{"compound": "cubic AgCl₆Rb₂Sc", "space_group": "Fm3̄m", "method": "r²SCAN+rVV10", "volume per atom [Å3/atom]": 27.1}